1. LaRuSi (P4/nmm): GGA-PBE crystallographic density D_x 6.85 g/cm^3, signed distance to the hull of all other phases (positive above) -42 meV per atom, cohesion energy 5.97 eV per atom, N(E_F) 0.76 per eV per atom
2. NbTeBr3 (P2/c): r²SCAN electronic contribution to the dielectric constant from r2SCAN 6.09
3. K2AgCuF6 (P4/mmm): r²SCAN E_f -2.22 eV per atom
4. BaNH (I4mm): HSE calculated band-gap energy 2.69 eV
5. EuBe2N2 (I4/mcm): r²SCAN crystallographic density D_x 5.76 g/cm^3, signed distance to the hull of all other phases (positive above) -85 meV per atom, cohesion energy 5.12 eV per atom, N(E_F) 0.09 per eV per atom
6. GdYH4 (P4/mmm): r²SCAN net magnetic moment μ 0.00 μ_B/atom
7. vacancy-ordered double perovskite Cs2TeCl6: r2SCAN+rVV10 crystallographic density D_x 3.60 g/cm^3, signed distance to the hull of all other phases (positive above) -107 meV per atom, cohesion energy 2.94 eV per atom; vs experiment: density = 3.49 g/cm³ (K2PtCl6 type, 298 K, pycnometry in toluene)
8. PrCoGe (P4/nmm): r²SCAN (remark: 4f moments left out) largest atom-resolved magnetic moment 1.52 μB, J_s 0.00 T, abs(P(E_F)) 0.0 %
9. Cs3Mn4Fe2Sb6 (C2/m): r²SCAN lowest energy among non-FM spin configurations, referenced to FM -219 meV per magnetic atom
10. CdZrO3 (Pnma): r²SCAN net magnetic moment μ 0.00 μ_B/atom
11. Rb2YBiS4 (R-3m): r²SCAN electronic contribution to the dielectric constant from r2SCAN 5.64
12. Ca3Ho4O9 (C2/m): r²SCAN (remark: 4f moments left out) net magnetic moment μ 0.00 μ_B/atom